First-principles data

compound; symmetry; system; method; result
Ni3GaGe2; P6/mmm; -; r²SCAN; net moment 0.00 μB per atom
Cu2MgSnSe4; Pmn2_1; neutral v_Se, Se-rich; r²SCAN; defect formation energy 2.02 eV
TiFeCoGe; F-43m; -; r²SCAN; net moment 0.00 μB per atom
Cu16Mo7O28(SeO4); I222; -; r²SCANh; "calculated band gap with spin-orbit coupling 2.33 eV; density 4.66 g/cm³; energy above competing phases 114 meV/atom"